First-principles data

Within DFT (r2SCAN), Nb3Ru in Pm-3n is found to have a bulk resistivity at room temperature of 28.1 μΩ-cm.

Within DFT (PBEsol), TlAsF6 in R-3 is found to have a ⟨ε∞⟩ of 2.422, a long-wavelength refractive index n∞ averaged over polarisation directions of 1.556 and a ne − no of 0.031.

RbZnAs in P-6m2 was studied in DFT (r2SCAN), where its volume per atom equals 28.4 Å^3/atom.

PtSeSO8 in Cm was studied in optB88-vdW, where its volume per atom equals 13.7 Å^3/atom.